1. BiAuRa2 in Fm-3m, cubic: r2SCAN+rVV10 enthalpy of formation -0.92 eV atom⁻¹